First-principles data

When Sc on Ta's site at the ⟨100⟩ edge dislocation in Ta [Im-3m] (Burgers vector ⟨100⟩, line along ⟨011⟩, glide plane (011), one defect per 9.3 Å of line) is calculated with PBEsol, the distance between Sc and its closest neighboring atom at the core is 2.69 Å, the q_Löwdin(Sc) at the dislocation core is 0.41 e, the core-centre distance of the minimum-energy site is 1.5 Å and the ΔV/V (Voronoi) of its most favorable site in the clean core is 23.6 %.